formula	space group	system	functional	remark	effective mass of electrons [mₑ]	lab value
Ag2 Se2 Si1 Te2 Zn1	C2	ε_[100] = +1%, uniaxial	DFT-PBEsol	doubtful: the gap is so narrow that the bands may be inverted	0.06	-
stannite-type CuMn2InSe4	-	ε_[110] = -0.5%, uniaxial	DFT-HSE06	-	0.20	-
15R-SiC	-	-	DFT (LDA)	-	0.35	electron mass = 1 m_e (15R)
SrSbVO5	P-1	-1% biaxial strain in the (100) plane	DFT-PBEsol	doubtful	2.35	-
GaAl4AsSb4	Imm2	at 3 GPa	revTPSS	-	0.15	-
Cd1 Hg1 Mg4 S6	P2/m	-	TASK	-	0.35	-
Al1 Nb1 O6 Sr2	Fm-3m	(001)-plane biaxial strain: +3%, cell clamped out of plane	DFT-HSE06	-	0.96	-
Hf1 La1 N1 O2	Imma	at a pressure of 2.5 GPa	DFT-PBEsol	doubtful	0.72	-